Calculated properties

At the rev-vdW-DF2 level, atomic Ir adsorbed on Si-terminated IrSi(011) (axes b < a < c) precovered with 16.5 Si per nm² (1.57 nm² cell) (remark: the surface itself rearranges) shows a shortest bond from adsorbate Ir to surface Si of 2.27 Å.